Calculated properties

Task: estimate the HSE06 result for a S–O defect pair (SC–OC) in cubic diamond (C) (charge +1, spin 1/2, about Cs symmetry, nucleus: C with 3 C at 1.48 to 1.50 Å, with the most spin).
Answer: ¹³C Fermi contact term a 175 MHz, dipolar ¹³C hyperfine coupling constant T (A∥ = a$_{iso}$ + 2T) 76.9 MHz, N↑ − N↓ in the atom's Voronoi cell 0.659 electrons, s contribution to the site's PAW-sphere spin magnetisation 0.038 electrons and local p-channel spin population (PAW-sphere projection) 0.420 electrons

Q: What does PBEsol on HSE06 geometries give for Mo on Si's site in 3C-SiC in F-43m (3C polytype, charge +1, spin 1/2, about D2d symmetry, nucleus: C with 4 Si at 1.88 to 1.89 Å, 3.63 Å from the atom with the most spin, mean of 4 alike)?
A: The ¹³C Fermi contact term a is -0.79 MHz, the dipolar ¹³C hyperfine coupling constant T (A∥ = a$_{iso}$ + 2T) is 0.20 MHz and the N↑ − N↓ in the atom's Voronoi cell is 0.000 electrons.